We ran GGA-PBE on magnesium cadmium cobalt oxide (Mg2CdCo3O6) in P3m1 and found that its mass density is 5.890 g/cm3, its mean nearest-neighbor separation is 2.142 Å, its a-axis lattice constant is 3.042 Å, its c-axis lattice parameter is 15.26 Å and its mean bond length between the Co site and its 6 nearest neighbours is 2.147 Å.

We ran MACE-MPA-0 (machine-learned potential) on TiFe5Co6 in P2/m and found that its volume is 11.9 Å3/atom.

When Pd4GeSi3 in Pm is calculated with PW91, the density of states within about 0.2 eV of the Fermi energy is 0.299 states/eV per atom.

We ran LDA on niobium ruthenium iridium oxide (NbRu2IrO8) in Cmm2 and found that its volume is 10.6 Å3/atom.

When ordered Sn0.125Ge0.875 in R3 (+3.6% equibiaxial strain in (0001)) is calculated with GFN1-xTB (tight binding), the volume is 23.6 Å3/atom.

When B4NP3 in Pmm2 is calculated with B3LYP, the computed lowest direct bandgap is 2.369 eV.

We ran GGA-PBEsol on TiSiAs2O in Cm and found that its computed electronic band gap is 0.00 eV.

When ordered HfSn0.5Si0.25Ge0.25O4 in Pmmm (uniaxial [010] strain of +1%) is calculated with BLYP, the computed electronic band gap is 1.92 eV.

We ran vdW-DF on ordered SnS1.5Se0.5 in Imm2 (uniaxial [100] strain of +2.4%) (remark: doubtful) and found that its mh* (harmonic average over directions) is 1.431 m_0.

When SrPbH4 in P4/nmm is calculated with PET-MAD-S 1.6+D3(BJ) (machine-learned potential) (remark: without LO-TO splitting), the highest optical phonon frequency at Γ is 1212 cm^-1.

When Pb2ZnTe3 in I4/mmm is calculated with r²SCAN, the formation enthalpy is -0.35 eV per atom.

When rock-salt AlSb in Fm-3m is calculated with GGA-PBE, the density of states within about 0.2 eV of the Fermi energy is 0.589 states/eV per atom, the mean Fermi speed is 8.778 10⁵ m/s and the total energy per atom referenced to the zinc-blende (B3) structure is 215.8 meV/atom.